Simulation summary

Crystal & Case & Functional & Remark & ΔE$_{B}$(B 1s) relative to the perfect crystal [eV] & Initial-state B 1s binding-energy shift with respect to the pristine crystal [eV] & Screening contribution to the B 1s binding-energy shift with respect to the pristine crystal [eV] \\
\hline
c-boron nitride & Sc replacing B, charge 0, atom: B with 4 N at 1.53 to 1.57 Å, 5.1 Å from the defect & r2SCAN ΔSCF & such values missed their lab check, which had only other elements & -0.11 & -0.12 & 0.01 \\